DFT results

crystal; symmetry; system; functional; electronic density of states near the Fermi level (within about 0.2 eV) [states/eV per atom]; near-E_F spin polarization [%]; largest atomic spin magnetic moment [μ_B]; strain energy per atom [meV/atom]; applied uniaxial stress (σ > 0 for tension) [GPa]
MnFe4Co3; Pm; uniaxial strain ∥ [001]: -1.5%; DFT (PBEsol); 0.948; 1.73; 2.519; 3.061; -5.408